First-principles data

Formula & Space group & System & Functional & Remark & Em (3D diffusion, without ZPE) [eV] & 3D diffusion barrier with r2SCAN zero-point correction [eV] \\
\hline
WN & #221 & diffusion of interstitial Ar, at the energy minimum Ar displaces one N atom and sits on its lattice site & RPBE on rescaled r2SCAN geometries & not checked against measurements; the lowest interstitial has a host atom off its site, which may take a high barrier to reach; in the undisturbed crystal it would dissolve less, bind to vacancies much more strongly and perhaps move faster; the small cell strains the interstitial, raising its energy; a lower path may have been missed; reaching this path from the most stable site may cost more & 3.31 & 3.32 \\